Calculated properties

Formula; Symmetry; Case; Theory; Remark; Result
TiRu2NiAlSi; I4mm, tetragonal; -; PBEsol+DMFT; -; "largest lasting moment of a d shell in the paramagnet 0.081 μB; largest instantaneous moment of a d shell 1.562 μB; mass enhancement of the quasiparticles 1.151"
Mg4ZrTiO8; P-1, triclinic; -; DFT (r2SCAN); -; volume 12 Å³/atom
SrPtSn3; Fmm2; -; DFT-PBEsol; -; "lattice constant a 6.846 Å; lattice constant b 6.815 Å; lattice constant c 11.05 Å; density 8.227 g/cm³; mean distance to the nearest neighbour 2.806 Å; mean distance from Pt to its 5 nearest neighbours 2.648 Å"
α-elemental iron; -; Sb_Fe center, 1/32 substitution; AM05; doubtful: it includes the strain energy of another functional's geometry; substitution energy 0.3 eV
MnCu2In; Fm-3m; Mg substituting for Mn, 1 in 8; DFT (r2SCAN); -; "lattice constant a 6.191 Å; mean distance from the doped site to its 8 nearest neighbours 2.726 Å; change in volume per atom 1.130 %"
Y3Pd12Ag; P4/mmm, tetragonal; neutral V_Y center (site 1 of 2), supercell size: 32 atoms; DFT-PBEsol; -; density of states within about 0.4 eV of the Fermi level 0.864 states/eV per atom
As4Se3SBr4; Cm; -; rVV10; -; mean electron mass 0.23 m_e
YTaN2O(110) slab; Pmc2_1, orthorhombic; 6.3 Å thick; DFT (r2SCAN); -; surface energy 1.4 J/m2